With r2SCAN, we obtain for L12-ordered CuAu₃ a shear modulus of 29 GPa and a Young's modulus of 81 GPa.
With r2SCAN+rVV10, we obtain for Pb2AuI7 (P-1) a shear modulus of 9 GPa and a Young's modulus of 23 GPa.
With r2SCAN, we obtain for Sc₃Zn (No. 221) a shear modulus of 26 GPa and a Young's modulus of 69 GPa.
Calculations on BiGaTe₂ (No. 160) with r2SCAN yield a shear modulus of 9 GPa and a Young's modulus of 23 GPa.
Calculations on La₅Bi₃ (No. 193) with r2SCAN+rVV10 yield a shear modulus of 28 GPa and a Young's modulus of 73 GPa.
With r2SCAN+rVV10, we obtain for ordered Mg₀.₂₅Zn₀.₇₅Se (No. 31) a shear modulus of 25 GPa and a Young's modulus of 65 GPa.
With r2SCAN, we obtain for MgZrRu2H6 (Fm-3m) a shear modulus of 19.6 GPa and a Young's modulus of 56.4 GPa.
Calculations on Lu₂Pt (No. 62) with r2SCAN+rVV10 yield a shear modulus of 29.6 GPa and a Young's modulus of 80.1 GPa.